Computed values

Calculations on Cs2SrZn2S4 (space group C2/m) with HSE06 yield an a-axis lattice constant of 16.02 Å, a unit cell dimension b of 4.139 Å, a lattice parameter c of 8.237 Å, a ρ of 3.964 g/cm³, a mean NN distance of 2.661 Å and a conventional unit cell angle β of 110.0 degrees.

With r²SCAN+D3(BJ), we obtain for the (100) face of Sr2CuGe2O7 (space group P-421m) (4.1 Å film) a maximum atom-resolved spin moment of 0.615 Bohr magnetons.

Calculations on CaNb2IrPt (space group Fmm2) with rev-vdW-DF2 yield a calculated band gap of 0.00 eV.

With LDA, we obtain for TiRu2NiAlSi (space group I4mm) a calculated band gap of 0.00 eV.

With LDA, we obtain for a neutral cadmium self-interstitial (Cd_{i}) in Cd3SSe2 (space group P63mc) (48-atom cell) a net spin magnetisation per cell of 0.032 Bohr magnetons and a maximum atom-resolved spin moment of 0.005 Bohr magnetons.

Calculations on the (100) surface of BaSr4Ca8 (space group C2/m) (18.9 Å film) with LDA yield a near-Fermi-level density of states (DOS, window half-width ≈ 0.2 eV) of 1.347 states/eV per atom.

With r2SCAN, we obtain for the (110) surface of VTiSi4 (space group F222) (6.0 Å film) (remark: doubtful: it includes the strain energy of another functional's geometry) a surface energy of 2.40 J/m^2.

Calculations on a neutral phosphorus self-interstitial (P_{i}) in MgV2P2O10 (space group C2/m) (30-atom cell) with r²SCAN0 (remark: doubtful) yield a calculated largest energy gap near the Fermi level of 1.845 eV.

With SevenNet-0 (machine-learned potential), we obtain for the (11-20) face of NiSnSb2 (space group P3m1) (6.1 Å film) a surface energy of 0.07 J/m^2.

With HSE06, we obtain for LaBiO4 (space group P21/c) a ΔE_f of -1.99 eV per atom.

With PBEsol, we obtain for a neutral He interstitial in Bi2O3 (space group Pbcn) (40-atom cell, Bi-rich) an E_f of 0.77 eV.

With LAK, we obtain for CuInSn (space group F-43m) a near-Fermi-level density of states (DOS, window half-width ≈ 0.4 eV) of 0.343 states/eV per atom.